{"compound": "elementary step CoH(PF3)3* + * → CoH(PF3)2* + PF3* on Si-terminated CoSi2(111)", "method": "rev-vdW-DF2", "Co-P bond length in the transition state (breaking bond) [Å]": 3.10, "modulus of the imaginary harmonic frequency of the transition structure on a rigid slab [1/cm]": 57, "transition-state net Bader charge of the adsorbate [e]": -0.43, "zero-point energy correction to the forward activation energy [eV]": -0.04}